Computed values

Compound, Method, Remark, Ti–N bond length in the adsorbate [Å], N–H bond length in the adsorbate [Å]
adsorbed Ti(HBr)(NH)Br2 on N/Ti-terminated TiN(100), rev-vdW-DF2, "some starts fell apart, so it may be short-lived", 1.80, 1.02